Calculated properties

## Ru (0001), bare, tricarbonyl(trimethylenemethane)ruthenium adsorbed on a full inhibitor layer of butyl(dimethylamino)dimethylsilane (bound by SiMe2(nBu)(NMe2) → SiC8H20N* + ½ H2; 1.9 per nm²), less one molecule per cell,, 1.57 nm² cell, gas at 10 Pa
transition-state theory on rev-vdW-DF2//r2SCAN+rVV10 results
remark: not checked against measurements; with estimated vibrations
lg θ_eq for molecular adsorption at 250 °C, with no reactions considered: 0.0

## bare TiN(100) slab, tricarbonyl(trimethylenemethane)ruthenium adsorbed on a full inhibitor layer of benzoic acid (bound by PhCOOH → C7H5O2* + ½ H2; 5.6 per nm²), less one molecule per cell,, 1.78 nm² cell, gas at 10 Pa
transition-state theory on r2SCAN+rVV10 results
remark: not checked against measurements; with estimated vibrations
lg θ_eq for molecular adsorption at 250 °C, with no reactions considered: -10.4

## bare Cu(111), RuO4 adsorbed on a full inhibitor layer of isopropanol (bound by iPrOH → C3H7O* + ½ H2; 3.4 per nm²), 1.48 nm² cell, gas at 10 Pa
transition-state theory on optB88-vdW//r2SCAN+rVV10 results
remark: not checked against measurements; the inhibitors move aside, over an unknown barrier; with estimated vibrations
lg θ_eq for molecular adsorption at 250 °C, with no reactions considered: 0.0

## bare W(110), H2O adsorbed on a full inhibitor layer of ethanethiol (bound by EtSH → C2H5S* + ½ H2; 6.1 per nm²), 1.48 nm² cell, gas at 10 Pa
transition-state theory on rev-vdW-DF2//r2SCAN+rVV10 results
remark: r2SCAN+rVV10 missed its lab check on layers' densities and losses
lg θ_eq for molecular adsorption at 250 °C, with no reactions considered: -7.9

## non-crystalline HfO₂ with an areal fluorine density of 6.7 atoms nm⁻², MoCl5 adsorbed on a full inhibitor layer of butanethiol (bound by BuSH + F* → C4H9S* + HF; 4.2 per nm²), less one molecule per cell,, 1.19 nm² cell, gas at 10 Pa
transition-state theory on rev-vdW-DF2//r2SCAN+rVV10 results
remark: not checked against measurements; one patch of a glass that a learned potential made; the slab has a lower form; with estimated vibrations
lg θ_eq for molecular adsorption at 400 °C, with no reactions considered: -8.4

## amorphous SiO₂ film surface with an areal OH density of 4.1/nm², bis(1-dimethylamino-2-propoxo)copper adsorbed on a full inhibitor layer of (dimethylamino)trimethylsilane (bound by SiMe3(NMe2) + H* → SiC3H9* + C2H7N; 2.8 per nm²), less one molecule per cell,, 1.45 nm² cell, gas at 10 Pa
transition-state theory on ωB97M-V//r2SCAN+rVV10 results
remark: not checked against measurements; one patch of a glass that a learned potential made; the slab has a lower form; with estimated vibrations
lg θ_eq for molecular adsorption at 250 °C, with no reactions considered: -3.9

## H-terminated Si(110) (one H per top-layer Si atom), tricarbonyl(trimethylenemethane)ruthenium adsorbed, 1.25 nm² cell, gas at 10 Pa
transition-state theory on r2SCAN+rVV10 results
remark: not checked against measurements
lg θ_eq for molecular adsorption at 250 °C, with no reactions considered: -10.1

## a-Si₃N₄ with 4.3 NH₂/nm² and 4.3 NH/nm², tris(acetylacetonato)rhodium adsorbed, 2.33 nm² cell, gas at 10 Pa
transition-state theory on rev-vdW-DF2//r2SCAN+rVV10 results
remark: not checked against measurements; one patch of a glass that a learned potential made; the slab has a lower form
lg θ_eq for molecular adsorption at 250 °C, with no reactions considered: -7.4

## amorphous WO3 with 4.1 OH per nm² (a model of tungsten's native oxide), carrying the product of O-H* + Ru(C6H6)(chd) → O-Ru(C6H6)(chd·H)*, H2 adsorbed, 1.46 nm² cell, gas at 10 Pa
transition-state theory on ωB97M-V//r2SCAN+rVV10 results
remark: not checked against measurements; one patch of a glass that a learned potential made
lg θ_eq for molecular adsorption at 250 °C, with no reactions considered: -6.8

## Rh (111), bare, (dimethylamino)trimethylsilane adsorbed, 0.99 nm² cell, gas at 10 Pa
transition-state theory on optB88-vdW//r2SCAN+rVV10 results
remark: not checked against measurements; its electronic state is in doubt; r2SCAN+rVV10's magnetism here may be an artefact
lg θ_eq for molecular adsorption at 250 °C, with no reactions considered: -2.8

## θ-TaN(0001), with a full layer of NH in the places of the next N, MoO2Cl2 adsorbed, 0.89 nm² cell, gas at 10 Pa
transition-state theory on r2SCAN+rVV10 results
remark: not checked against measurements; crowded by its periodic images; the adsorbed molecule is an ion
lg θ_eq for molecular adsorption at 250 °C, with no reactions considered: -3.3

## disordered RuO₂ layer on Ru(0001), with 3.8 OH per nm² (a model of ruthenium's native oxide), bis(ethylcyclopentadienyl)ruthenium adsorbed on a full inhibitor layer of aniline (bound by aniline + OH* → C6H6N* + H2O; 3.8 per nm²), less one molecule per cell,, 1.57 nm² cell, gas at 10 Pa
transition-state theory on optB88-vdW//r2SCAN+rVV10 results
remark: not checked against measurements; its electronic state is in doubt; one patch of a glass that a learned potential made; with estimated vibrations
lg θ_eq for molecular adsorption at 250 °C, with no reactions considered: -0.4